First-principles data

Formula  Symmetry  Functional  ⟨V_Bader⟩(La) [Å3]  ⟨V_Bader⟩(Co) [Å3]  ⟨V_Bader⟩(Cd) [Å3]
La4Co2Cd3  P2/m  DFT-r2SCAN  25.2  20.2  31.6